Formula & Case & Functional & Remark & Result \\
\hline
gaseous ZrEt(OMe)3 & - & PBE0-D3(BJ) & - & dipole moment 1.82 D; energy of the highest occupied molecular orbital -6.39 eV; calculated ε$_{LUMO}$ − ε$_{HOMO}$ 6.05 eV; ZPVE 491.8 kJ mol⁻¹; standard molar entropy at 298 K 543 J/(mol K); wavenumber of the strongest IR-active mode in the harmonic approximation 1208 cm⁻¹ \\
gaseous CoCl2(C2H4) & name: dichloro(ethylene)cobalt & ωB97M-V without VV10//ωB97X-D3(BJ) & - & dipole moment 4.19 D \\
gaseous Co(OAc)2 & - & PBE0-D3(BJ) & - & dipole moment 0.12 D; energy of the highest occupied molecular orbital -7.89 eV; calculated ε$_{LUMO}$ − ε$_{HOMO}$ 6.02 eV; ZPVE 269.7 kJ mol⁻¹; standard molar entropy at 298 K 448 J/(mol K); wavenumber of the strongest IR-active mode in the harmonic approximation 1525 cm⁻¹ \\
gaseous Al(C2H5)2(CH3) & - & PBE0-D3(BJ) & - & electric dipole moment 0.10 D; HOMO level -6.91 eV; calculated HOMO–LUMO separation 6.47 eV; zero-point vibrational energy 430.2 kJ mol⁻¹; standard molar entropy at 298 K 420 J/(mol K) \\
gaseous VBr3 & name: vanadium tribromide & ωB97M-V without VV10//ωB97X-D3(BJ) & - & dipole moment 0.43 D \\
gaseous Ti(NHtBu)(NMe2)3 & - & PBE0-D3(BJ) & - & dipole moment 0.35 D; energy of the highest occupied molecular orbital -5.78 eV; calculated ε$_{LUMO}$ − ε$_{HOMO}$ 5.41 eV; ZPVE 1004.3 kJ mol⁻¹; standard molar entropy at 298 K 652 J/(mol K); wavenumber of the strongest IR-active mode in the harmonic approximation 2963 cm⁻¹ \\
isolated neutral H–Rb atom pair & sign convention: + for a positive Rb end, state: lowest found & scalar-relativistic r²SCAN & - & permanent dipole moment (PDM) at R = 0.25 Å 1.04 D; permanent dipole moment (PDM) at R = 0.3 Å 1.13 D; permanent dipole moment (PDM) at R = 0.35 Å 1.37 D; permanent dipole moment (PDM) at R = 0.4 Å 1.77 D; permanent dipole moment (PDM) at R = 0.45 Å 2.28 D; permanent dipole moment (PDM) at R = 0.5 Å 2.78 D \\
gaseous TiF(OH)2 & name: fluorodihydroxotitanium & ωB97M-V without VV10//ωB97X-D3(BJ) & - & dipole moment 2.96 D \\
gaseous CoCp(C4H6) & C4H6: butadiene & PBE0-D3(BJ) & - & dipole moment 0.87 D; energy of the highest occupied molecular orbital -5.74 eV; calculated ε$_{LUMO}$ − ε$_{HOMO}$ 5.30 eV; ZPVE 456.2 kJ mol⁻¹; standard molar entropy at 298 K 386 J/(mol K); wavenumber of the strongest IR-active mode in the harmonic approximation 833 cm⁻¹ \\
gaseous AlMe(OSiH3) & name: methyl(siloxo)aluminium & ωB97M-V without VV10//ωB97X-D3(BJ) & - & dipole moment 1.15 D \\
gaseous HfI4 & from the crystal with space group C2/c, 4 formula units per primitive cell & rev-vdW-DF2 & - & dipole moment 0.00 D; harmonic wavenumber of the lowest-frequency vibrational mode 44 cm⁻¹ \\
gaseous Ni(CO)4 & name: tetracarbonylnickel & ωB97M-V without VV10//ωB97X-D3(BJ) & - & dipole moment 0.00 D \\
isolated neutral Rb–Tc atom pair & sign convention: + for a positive Tc end, state: lowest found & scalar-relativistic r²SCAN & the basis may hold a barely bound electron too tightly & permanent dipole moment (PDM) at R = 0.35 Å -2.16 D \\
an isolated pair of neutral Ru and La atoms & lowest electronic state found, positive if the La end is positive & scalar-relativistic r²SCAN & - & permanent dipole moment (PDM) at R = 0.8 Å 1.99 D; permanent dipole moment (PDM) at R = 0.9 Å -1.37 D; permanent dipole moment (PDM) at R = 1 Å 0.14 D; permanent dipole moment (PDM) at R = 1.1 Å 1.91 D; permanent dipole moment (PDM) at R = 1.2 Å 3.29 D; permanent dipole moment (PDM) at R = 1.3 Å 4.10 D \\
gaseous [Sb(OSiMe3)3]2 & - & PBE0-D3(BJ) & - & dipole moment 0.03 D; energy of the highest occupied molecular orbital -7.17 eV; calculated ε$_{LUMO}$ − ε$_{HOMO}$ 6.67 eV; ZPVE 1819.3 kJ mol⁻¹; standard molar entropy at 298 K 1288 J/(mol K); wavenumber of the strongest IR-active mode in the harmonic approximation 925 cm⁻¹ \\
isolated neutral O–Cd atom pair & sign convention: + for a positive Cd end, state: lowest found & scalar-relativistic r²SCAN & - & permanent dipole moment (PDM) at R = 0.2 Å 0.33 D; permanent dipole moment (PDM) at R = 0.25 Å -0.25 D; permanent dipole moment (PDM) at R = 0.3 Å -0.49 D; permanent dipole moment (PDM) at R = 0.35 Å -0.69 D; permanent dipole moment (PDM) at R = 0.4 Å -1.20 D; permanent dipole moment (PDM) at R = 0.45 Å -0.96 D \\